Calculated properties

compound  system  theory  remark  activation energy from the adsorbed state [eV]  ΔE_TS vs. isolated reactants [eV]  reverse barrier height [eV]  overall E_a (max. rise from any state to a later state) [eV]
amorphous SiO2 with 4.1 F per nm²  etch step (*O)3SiF + CF4(g) → (*O)2SiF2 + *OCF3 (CF4 breaking the Si-O back bond), at the Si that starts bonded to F at 1.56, O at 1.61, O at 1.62 and O at 1.64 Å, whose 1.64 Å bond breaks, 1.45 nm² cell  HSE06-D3(BJ)//r2SCAN+rVV10 with a CCSD(T) cluster correction  r2SCAN+rVV10 missed its lab check on barriers; one patch of a glass that a learned potential made; one site of one small amorphous model; the surface is metastable, as it has a lower form  3.74  3.50  4.82  3.74